MgHgZnS3 in P3m1, -2.4% biaxial strain in the (0001) plane, other dimensions held
functional: DFT (PBEsol)
E_strain: 12.22 meV per atom
half-trace of the in-plane stress tensor (compression negative): -3.686 GPa